With PBEsol on r²SCAN geometries, we obtain for Si on Mo's site (0.3 Å into the electrode from the electrode's outer plane; nearest its centre are Si at 0.0 Å, Mo at 2.5 Å and Mo at 2.6 Å) in a stack of a-Al₂O₃ between two Mo(110) contacts (6.2 extra O/nm²) (remark: atoms' shifts narrowly missed their lab check; one small model of the interface; the stack has a lower, rebuilt form) an O 1s ΔBE due to the defect (initial state, single atom, r = 2.8 Å from the defect centre) of -0.77 eV, a Mo 3d ΔBE due to the defect (initial state, single atom, r = 2.9 Å from the defect centre) of 0.04 eV, a Mo 3d ΔBE due to the defect (initial state, single atom, r = 3.0 Å from the defect centre) of -0.01 eV, an O 1s ΔBE due to the defect (initial state, single atom, r = 3.1 Å from the defect centre) of -1.08 eV, a Mo 3d ΔBE due to the defect (initial state, single atom, r = 3.2 Å from the defect centre) of 0.03 eV and an O 1s ΔBE due to the defect (initial state, single atom, r = 3.2 Å from the defect centre) of -0.03 eV.